Simulation summary

Mg2Y2Cu (Ibam) | GGA-PBEsol | lowest zone-center optical phonon frequency (negative if imaginary) 65.69 1/cm
Ba1 O3 Pd1 (P6_3mc), (11-20) face, 5.7-Å-thick slab | GGA-PBEsol | surface energy per unit area 0.70 J m-2
Pt1 S4 Se2 Sn2 (Cm), two-dimensional crystal, 2-layer | rev-vdW-DF2 (remark: doubtful) | electron affinity χ 5.32 eV
Si5 Sn1 (P3m1), Si-site Al (Al_Si) (site 1 of 10), 1 of 30 replaced | LAK (remark: doubtful: it includes the strain energy of another functional's geometry) | substitution energy 0.32 eV